Computed values

Q: What does r2SCAN meta-GGA give for RuNb5 in P4/mmm?
A: The atomic volume is 17.2 A^3/atom.

Q: What does SevenNet-0 (machine-learned potential) give for Ru2LuLaO6 in R3 (remark: doubtful: it relaxed to a cell whose proportions differ from the given one's by over 8%)?
A: The atomic volume is 13.0 A^3/atom.